Simulation summary

According to PBEsol, Tl3MnCl5 (space group I4/mcm) has an electron effective mass of 1.57 m0.